r2SCAN+rVV10 predicts that NO3Br (P212121) has a per-atom electron population of the occupied N(2p) states of 1.8, a N 2p-band center vs. VBM (occupied states) of -8.51 eV, a per-atom electron population of the occupied Br(4p) states of 4.6, a Br 4p-band center vs. VBM (occupied states) of -1.52 eV, a per-atom electron population of the occupied O(2p) states of 4.3 and an O 2p-band center vs. VBM (occupied states) of -4.19 eV.

r2SCAN predicts that LiEu2(CN2)Br3 (Fd-3m) has an average volume of lithium atoms by Bader partitioning of 4.0 Å3, an average volume of europium atoms by Bader partitioning of 20.0 Å3, an average volume of carbon atoms by Bader partitioning of 6.3 Å3, an average volume of nitrogen atoms by Bader partitioning of 15.6 Å3 and an average volume of bromine atoms by Bader partitioning of 36.3 Å3.

r2SCAN gives La3RhGa (C2/m) a bulk resistivity times mean free path along the axis where the product is largest of 27.3 ×10⁻¹⁶ Ω m².

r2SCAN gives Nb5ZnB2 (I4/mcm) an electric field gradient V_zz at Zn of 1.00 ×10²¹ V/m², a η_Q(Zn) of 0.00, a modulus of the zinc nuclear quadrupole coupling e²Qq/h of 2.94 MHz, a highest Zn NQR frequency of 0.882 MHz, an electric field gradient V_zz at B of 0.48 ×10²¹ V/m² and a η_Q(B) of 0.20.

r2SCAN+rVV10 gives In4SnTe7 (Pmn21) a d_NN(In–Te) of 2.74 angstrom and a d_NN(Sn–Te) of 2.95 angstrom.

r2SCAN predicts that Ca2Zn3 (Cmcm) has a compression modulus of 39 GPa.

r2SCAN gives Ce2OsPt3Si4 (P-4m2) a d_NN(Pt–Si) of 2.43 angstrom, a d_NN(Os–Si) of 2.46 angstrom and a d_NN(Ce–Pt) of 3.20 angstrom.

r2SCAN predicts that CaV4S8 (Cm) has an electric field gradient V_zz at Ca of -1.86 ×10²¹ V/m², a η_Q(Ca) of 0.27, a modulus of the calcium nuclear quadrupole coupling e²Qq/h of 1.83 MHz and a highest Ca NQR frequency of 0.389 MHz.